pristine Si0.5Ge0.5(100) in the p(2×2) asymmetric-dimer configuration, one impact of a neutral 25 eV Ar atom, incident along the normal, aimed at a point 0.1 Å from the highest atom, which is Ge, on a line that passes 0.09 Å from Ge at the top and 1.84 Å from Ge 1.7 Å below the top, slab at 0 K by r2SCAN molecular dynamics (remark: not checked against measurements; one trajectory, not a mean) => reflected Ar kinetic energy 1.83 eV, energy ratio E_1/E_0 of the scattered Ar projectile 7.3 %, exit angle of the scattered Ar from the surface normal 20 deg, scattering angle of reflected Ar relative to the incident direction 160 deg